DFT results

BiInRbCsI6 [R3] | r2SCAN | harmonic average of the effective mass of holes over crystal directions 0.120 m_e
SrCsSb [P4/nmm] | PBEsol+D3(BJ) | harmonic average of the effective mass of holes over crystal directions 0.965 m_e
FeLiCs2Cl6 [Fm-3m] | r2SCAN (remark: not the ground state; doubtful) | harmonic average of the effective mass of holes over crystal directions 1.224 m_e
ScSbSe3 [R3m] | r²SCAN+rVV10 | harmonic average of the effective mass of holes over crystal directions 0.679 m_e
NiFr2H3F [Fmm2] | PBEsol (remark: doubtful) | harmonic average of the effective mass of holes over crystal directions 6.072 m_e
Mo2BiYN6 [C2/c] | r2SCAN | harmonic average of the effective mass of holes over crystal directions 0.937 m_e | median energy of optical transitions 4.782 eV | YMoN3–BiMoN3 mixing energy (C2/c endmembers as reference) -9.398 meV atom⁻¹
LuY2Fr3S6 [C2/m] | r2SCAN | harmonic average of the effective mass of holes over crystal directions 0.616 m_e | GH 27.83 GPa | Young's modulus (Voigt–Reuss–Hill average) 69.36 GPa | FrLuS2–FrYS2 mixing energy (R-3m endmembers as reference) 0.838 meV atom⁻¹ | Hill-averaged Poisson ratio 0.246 | longitudinal acoustic velocity (polycrystalline average) 3.810 km s⁻¹
Sc2Sb2Se3Te3 [Cm], sheet, 1 layer | rVV10 | harmonic average of the effective mass of holes over crystal directions 0.210 m_e